## Ta3Hf2CrSb2 in Pm, #6
DFT-PBE results
mean distance from the Cr site to its 14 nearest neighbours: 3.102 Å